Simulation summary

formula & symmetry & functional & lowest zone-centre optic mode frequency (negative when imaginary) [1/cm] \\
\hline
InTlH6 & Fm-3m & SevenNet-0 (machine-learned potential) & -160.2 \\